First-principles data

With DFT (PBE), we obtain for orthorhombic ZnGeN2 (Pna21) ((001) plane strained biaxially by +1.5%) a hole effective mass (harmonic mean over directions) of 0.423 m_0.